Simulation summary

K5CuSb2 [R-3m, No. 166]; PBEsol (remark: without LO-TO splitting); highest zone-center phonon frequency 245 cm⁻¹
PbSnO3 [Amm2, No. 38], +1.5% isotropic strain within the (010) plane; LDA (remark: without LO-TO splitting); highest zone-center phonon frequency 626 cm⁻¹